Simulation summary

At the r2SCAN level, geversite (platinum diantimonide) shows a bulk modulus of 117 GPa.
At the r2SCAN+rVV10 level, Ga4SiSb2Se (space group I-42m) shows a volume of 25.7 Å³ per atom.
According to r2SCAN, ScNi4Zn8 (space group I4/mmm) has a highest vibration at Γ, without the longitudinal shift of 307 cm⁻¹, a lowest optical vibration of 63 cm⁻¹ and a frequency of Sc in step with its own copies of 163.9 cm⁻¹.
According to r2SCAN, ScMg2Rh3 (space group P-3m1) has a bulk modulus of 136 GPa.
According to r2SCAN, the (110) surface of FeIrO4 (space group I41md) has a surface energy of 1.61 J/m².
At the r2SCAN level, perovskite SrOsO3 (space group Pnma) shows a magnetic moment of 0.40 μB per atom.
According to r2SCAN, Cu5GeP (space group P4/mmm) has a formation energy of -0.02 eV per atom.
According to r2SCAN, the (021) surface of B4C (space group Cm) (remark: may be polar) has a surface energy of 3.40 J/m².
According to r2SCAN+U, Li2Cr(CO3)(PO4) (space group P2_1) has a largest atomic moment of 2.44 μB, a magnetisation of 0.00 T and a lead of parallel spins over the best other order of -1 meV per magnetic atom.
At the r2SCAN level, Na3Mn4Te6 (space group C2/m) shows a magnetic moment of 0.00 μB per atom.
At the r2SCAN+DMFT at 600 K level, CaCu3O4 (space group Pm-3n) (double counting: following, kelvin: 600) shows a magnetic ions' share of the states at the poorer edge of the gap by DMFT, taken as 0 if there is no gap or a wide band sets it of 54 %.
According to r2SCAN+rVV10, PaOI2 (space group R3m) has a density of 7.67 g/cm³, an energy above competing phases of -63 meV/atom and a cohesive energy of 5.37 eV/atom.
At the r2SCAN level, Y4InN3 (space group P6_3/mmc) shows a volume of 17.9 Å³ per atom.
At the strained cells' levels (r2SCAN, without spin-orbit coupling) level, SrBi2Se4 (space group R-3m) shows an electrons' deformation potential of 3.4 eV.
According to r2SCAN+rVV10, the (001) surface plane of holmium orthoaluminate (HoAlO3) (space group Pnma) has a surface energy of 2.15 J/m².
According to r2SCAN, Li2TcF6 (space group P4_2/mnm) has a bulk modulus of 56 GPa.
According to r2SCAN, BaNiGe (space group Pnma) has a phonon-limited resistivity at 300 K along the best direction in r2SCAN, with any correction for spin-orbit coupling of 78.58 μΩ cm.
According to r2SCAN+rVV10, with independent particles, Pr3Mg7In4 (space group C2/m) has a film's extinction coefficient k at 193 nm of 1.90, a film's refractive index n at 193 nm of 0.51 and a thickness for an optical density of 3 at 193 nm of 62 nm.
According to r2SCAN, LiNbO3-type magnesium metastannate (11-20) has an ionization energy of 7.04 eV.
According to r2SCAN, Sr2Y2O5 (space group Pbam) has a computed band gap of 3.60 eV.
At the r2SCAN+rVV10 level, BaSr5O6 (space group C2/m) shows a formation energy of -2.99 eV per atom.
At the r2SCAN, of the electrons alone, at long wavelengths level, AgAl3As2Te2 (space group Cm) shows a birefringence of 0.098 and a refractive index of 2.916.
According to DD-r2SCANH with spin-orbit coupling, MgSn2O5 (space group Cmcm) has an excess of the least direct gap over the band gap by DD-r2SCANH of 0.17 eV.
According to r2SCAN+rVV10, SrAg2SiSe4 (space group I222) has a bulk modulus of 47 GPa.